DFT results

tetragonal ReNCl4 (rhenium nitride tetrachloride) (I4); DFT-LDA; frequency of the lowest Γ-point optical mode (negative values denote imaginary frequencies): 128.6 cm⁻¹
hexagonal Al2O3 (alumina) (P63/mmc), at 4 GPa; r2SCAN meta-GGA; frequency of the lowest Γ-point optical mode (negative values denote imaginary frequencies): 153.4 cm⁻¹; κl,avg (300 K): 19.80 W/m·K; 300 K lattice thermal conductivity (LTC) transverse to the c axis: 19.46 W/m·K; c-axis lattice thermal conductivity at 300 K: 20.47 W/m·K; average lattice thermal conductivity of the isotopically pure crystal at 300 K: 19.82 W/m·K; vs measured: Al2O3 (corundum, R-3c) at ambient pressure: thermal conductivity 0.3 W/(cm K) (in the basal plane, 298 K), thermal conductivity 0.33 W/(cm K), or 33 W/(m K) (along c, 298 K); Al2O3 (phase not stated) at ambient pressure: thermal conductivity 36 W/(m K) (listed as alumina)
orthorhombic GdMoN3 (Cmcm); DFT (PBEsol); frequency of the lowest Γ-point optical mode (negative values denote imaginary frequencies): 83.72 cm⁻¹
K2AlTlI6 (R3); DFT (PBEsol); frequency of the lowest Γ-point optical mode (negative values denote imaginary frequencies): 26.71 cm⁻¹; average electronic part of the relative permittivity: 4.513; mean long-wavelength refractive index: 2.124
rhombohedral CaNi4O8 (R-3m); r2SCAN meta-GGA; frequency of the lowest Γ-point optical mode (negative values denote imaginary frequencies): 144.7 cm⁻¹
cubic MnZrF6 (Fm-3m); DFT (PBEsol) (remark: doubtful: two programs disagree under PBEsol); frequency of the lowest Γ-point optical mode (negative values denote imaginary frequencies): 17.62 cm⁻¹
monoclinic Sn2Si3Ge3 (Pm), +1% uniaxial strain along [001]; SevenNet-0 (machine-learned potential); frequency of the lowest Γ-point optical mode (negative values denote imaginary frequencies): 51.66 cm⁻¹
rhombohedral Mg3CdSe4 (R-3m), on the lattice of Mg3ZnSe4; r2SCAN meta-GGA; frequency of the lowest Γ-point optical mode (negative values denote imaginary frequencies): 71.75 cm⁻¹; average electronic part of the relative permittivity: 6.504; mean long-wavelength refractive index: 2.550